Computed values

Formula & Case & Functional & Remark & Result \\
\hline
gaseous Pt(OAc)2⁺ & cation of: bis(acetato)platinum & ωB97M-V//ωB97X-D3(BJ) & - & ground-state spin multiplicity (2S + 1) 2 \\
gaseous WO(OMe)2⁻ & anion of: dimethoxooxotungsten & ωB97M-V//ωB97X-D3(BJ) & - & ground-state spin multiplicity (2S + 1) 2 \\
gaseous TiCp(OMe)⁺ & cation of: (cyclopentadienyl)(methoxo)titanium & ωB97M-V//ωB97X-D3(BJ) & - & ground-state spin multiplicity (2S + 1) 2 \\
gaseous MoCl(CO)3 & name: tricarbonylchloromolybdenum & ωB97M-V//ωB97X-D3(BJ) & - & ground-state spin multiplicity (2S + 1) 2 \\
gaseous GaMe2(NH3)⁻ & in loosely held pieces, anion of: amminedimethylgallium & ωB97M-V//ωB97X-D3(BJ) & - & ground-state spin multiplicity (2S + 1) 1 \\
gaseous Mo(iPrCp)H⁻ & anion of: hydrido(isopropylcyclopentadienyl)molybdenum & ωB97M-V//ωB97X-D3(BJ) & a ground state's spin is unsure & ground-state spin multiplicity (2S + 1) 6 \\
gaseous W(PF3)5 & - & ωB97M-V//PBE0-D3(BJ) & - & ground-state multiplicity 1 \\
gaseous Cr(CO)5(NH3) & - & ωB97M-V//PBE0-D3(BJ) & - & ground-state multiplicity 1 \\
gaseous Re(O)H & name: hydridooxorhenium & ωB97M-V//ωB97X-D3(BJ) & a ground state's spin is unsure & ground-state spin multiplicity (2S + 1) 3 \\
gaseous SnCl2(OEt)⁺ & cation of: dichloro(ethoxo)tin & ωB97M-V//ωB97X-D3(BJ) & the ion is at best metastable & ground-state spin multiplicity (2S + 1) 1 \\
gaseous BaI⁻ & anion of: barium monoiodide & ωB97M-V//ωB97X-D3(BJ) & - & ground-state spin multiplicity (2S + 1) 1 \\
gaseous NiCpI & - & ωB97M-V//ωB97X-D3(BJ) & - & spin multiplicity of the ground state 3 \\
gaseous Mo(O)MeCl & name: chloro(methyl)oxomolybdenum & ωB97M-V//ωB97X-D3(BJ) & - & ground-state spin multiplicity (2S + 1) 3 \\
gaseous Si(NSi2H6)⁻ & anion of: (disilylamido)silicon & ωB97M-V//ωB97X-D3(BJ) & - & ground-state spin multiplicity (2S + 1) 3 \\
gaseous SiH3N(CH2)(CH3) & - & ωB97M-V//ωB97X-D3(BJ) & - & spin multiplicity of the ground state 2 \\
gaseous Ru(PF3)3 & - & ωB97M-V//PBE0-D3(BJ) & a ground state's spin is unsure & ground-state multiplicity 1 \\